Q: What does r2SCAN on r2SCAN+rVV10 geometries give for intact adsorbed H2O on (2×2)-O_hcp/Ru(0001) at θ_O = 0.25 (at a coverage of 0.99/nm²)?
A: The post-adsorption work function φ is 4.67 eV.

Task: estimate the r2SCAN on r2SCAN+rVV10 geometries result for intact adsorbed SiHMe3 on Mo(110)-(2×1)-O (θ = 1/2, 3-fold hollow sites) (at a coverage of 0.89/nm²) (remark: at best metastable, as a reacted form is lower).
Answer: post-adsorption work function φ 4.23 eV